formula	space group	system	theory	remark	result
HgGeS	-	film with its surfaces parallel to the (11-20) planes, thickness ~9 Å, Pb replacing the outermost Ge atoms	r²SCAN	-	E_vac − E_VBM 4.21 eV
Ra2LuMoO6	Fm-3m	-	PBEsol	-	lowest zone-centre optic mode frequency (negative when imaginary) 89.78 cm^-1
AuCu5Sn6	R-3	In_Sn center, site fraction 1/12	PBEsol	-	energy of substitution 0.05 eV
IrCo4Ni	C2	-	r²SCAN	-	average DOS within approximately ±0.4 eV of the Fermi level 0.911 states/eV per atom; spin polarisation of the electronic states near the Fermi level -59.76 %; maximum site-projected spin moment 1.933 μB
ZrCu2In	-	film with its surfaces parallel to the (110) planes, thickness ~9 Å, Co replacing the outermost Cu atoms	PBEsol	-	work function 3.95 eV
Sn4SbP2	R-3m	-	r²SCAN	-	volume per atom 25.3 Å3/atom
BaSrSnO4	Cmc2_1	-	rigid-ion Morse (force field)	doubtful	bulk modulus 104 GPa
Pd4Cu3Sn2(100) surface	C2/m	8.0-Å-thick slab	r²SCAN+SOC	doubtful: it includes the strain energy of another functional's geometry	specific surface energy 1.37 J/m2